Calculated properties

| compound | space group | theory | result |
|---|---|---|---|
| cubic AuAlCr<sub>4</sub>S<sub>8</sub> | F-43m | r²SCAN | field gradient Vzz (Al) 0.103 ×10²¹ V/m²; field gradient's asymmetry (Al) 0.00; quadrupole coupling size (Al) 0.366 MHz; highest NQR line (Al) 0.110 MHz; field gradient Vzz (Cr) -0.55 ×10²¹ V/m²; field gradient's asymmetry (Cr) 0.37 |
| monoclinic Pd<sub>8</sub>Bi<sub>2</sub>Te | C2/m | r²SCAN | field gradient Vzz (Bi) -17.4 ×10²¹ V/m²; field gradient's asymmetry (Bi) 0.51; quadrupole coupling size (Bi) 178 MHz; highest NQR line (Bi) 29.0 MHz; field gradient Vzz (Te) -3.73 ×10²¹ V/m²; field gradient's asymmetry (Te) 0.35 |
| Na4TlCu3F12 | Im-3 | r²SCAN+U | field gradient Vzz (Na) 0.71 ×10²¹ V/m²; field gradient's asymmetry (Na) 0.00; quadrupole coupling size (Na) 1.77 MHz; highest NQR line (Na) 0.887 MHz; field gradient Vzz (Tl) 0.00 ×10²¹ V/m²; field gradient Vzz (Cu) -16.3 ×10²¹ V/m² |
| orthorhombic Cr<sub>6</sub>FeRh<sub>5</sub> | Immm | r²SCAN | field gradient Vzz (Fe) 2.47 ×10²¹ V/m²; field gradient's asymmetry (Fe) 0.38 |
| Rb2SiTe3O12 | R-3m | r²SCAN | field gradient Vzz (Te) -16.3 ×10²¹ V/m²; field gradient's asymmetry (Te) 0.14 |
| monoclinic BaTiSiO<sub>5</sub> | C2/c | r²SCAN | field gradient Vzz (Ba) 16.1 ×10²¹ V/m²; field gradient's asymmetry (Ba) 0.51; quadrupole coupling size (Ba) 92.2 MHz; highest NQR line (Ba) 48.1 MHz; field gradient Vzz (Ti) -11.1 ×10²¹ V/m²; field gradient's asymmetry (Ti) 0.62 |
| tetragonal Li<sub>2</sub>ScHfPd<sub>2</sub>In<sub>2</sub> | P-4m2 | r²SCAN | field gradient Vzz (Li) 0.03 ×10²¹ V/m²; field gradient Vzz (Sc) 0.01 ×10²¹ V/m²; field gradient Vzz (Hf) -0.59 ×10²¹ V/m²; field gradient's asymmetry (Hf) 0.00; quadrupole coupling size (Hf) 48.2 MHz; highest NQR line (Hf) 10.3 MHz |
| monoclinic Ta<sub>2</sub>WTe<sub>6</sub> | C2/m | r²SCAN+rVV10 | field gradient Vzz (Ta) -15.9 ×10²¹ V/m²; field gradient's asymmetry (Ta) 0.54; quadrupole coupling size (Ta) 1222 MHz; highest NQR line (Ta) 254 MHz; field gradient Vzz (W) -15.4 ×10²¹ V/m²; field gradient's asymmetry (W) 0.86 |
| orthorhombic Ti<sub>5</sub>Rh | Cmmm | r²SCAN | field gradient Vzz (Rh) 7.75 ×10²¹ V/m²; field gradient's asymmetry (Rh) 0.17 |
| YRh4CuSn2 | R-3m | r²SCAN | field gradient Vzz (Y) -3.78 ×10²¹ V/m²; field gradient's asymmetry (Y) 0.00; field gradient Vzz (Cu) -0.62 ×10²¹ V/m²; field gradient's asymmetry (Cu) 0.00; quadrupole coupling size (Cu) 3.29 MHz; highest NQR line (Cu) 1.65 MHz |
| orthorhombic Ba<sub>3</sub>AgAu<sub>2</sub> | Cmmm | r²SCAN | field gradient Vzz (Ag) 1.64 ×10²¹ V/m²; field gradient's asymmetry (Ag) 0.36 |
| MgScAlS4 | Imma | r²SCAN | field gradient Vzz (Mg) 0.54 ×10²¹ V/m²; field gradient's asymmetry (Mg) 0.39; quadrupole coupling size (Mg) 2.58 MHz; highest NQR line (Mg) 0.754 MHz; field gradient Vzz (Sc) 1.48 ×10²¹ V/m²; field gradient's asymmetry (Sc) 0.55 |
| LaCuGe | I41md | r²SCAN | field gradient Vzz (La) -6.23 ×10²¹ V/m²; field gradient's asymmetry (La) 0.59; quadrupole coupling size (La) 31.1 MHz; highest NQR line (La) 6.41 MHz; field gradient Vzz (Cu) 9.28 ×10²¹ V/m²; field gradient's asymmetry (Cu) 0.04 |
| hexagonal Sc<sub>3</sub>FeAl<sub>3</sub>Sn<sub>2</sub> | P-62m | r²SCAN | field gradient Vzz (Sc) -1.19 ×10²¹ V/m²; field gradient's asymmetry (Sc) 0.61; quadrupole coupling size (Sc) 6.35 MHz; highest NQR line (Sc) 1.31 MHz; field gradient Vzz (Fe) -0.56 ×10²¹ V/m²; field gradient's asymmetry (Fe) 0.14 |
| hexagonal CuSe | P6<sub>3</sub>mc | r²SCAN | field gradient Vzz (Cu) -2.26 ×10²¹ V/m²; field gradient's asymmetry (Cu) 0.00; quadrupole coupling size (Cu) 12.0 MHz; highest NQR line (Cu) 6.02 MHz; field gradient Vzz (Se) -7.57 ×10²¹ V/m²; field gradient's asymmetry (Se) 0.00 |
| RbTlAgCl3 | P21/m | r²SCAN+rVV10 | field gradient Vzz (Rb) -2.51 ×10²¹ V/m²; field gradient's asymmetry (Rb) 0.34; quadrupole coupling size (Rb) 8.11 MHz; highest NQR line (Rb) 4.13 MHz; field gradient Vzz (Tl) 6.35 ×10²¹ V/m²; field gradient's asymmetry (Tl) 0.37 |